Task: estimate the r2SCAN+DMFT at 600 K with a fixed double counting, paramagnetic, with an assumed rate for phonons result for Co20Al3B6 (Fm-3m).
Answer: resistivity at 600 K by DMFT 89 μΩ cm